Calculations on monoclinic ordered Sb$_{2}$Se$_{1.5}$Te$_{1.5}$ [C2/m] with MACE-MPA-0 (machine-learned potential) (remark: without LO-TO splitting) yield a highest zone-center phonon frequency of 183 cm-1.
With SevenNet-0 (machine-learned potential), we obtain for hexagonal Zr$_{4}$AlPb [P-6m2] (remark: without LO-TO splitting) a highest zone-center phonon frequency of 220 cm-1.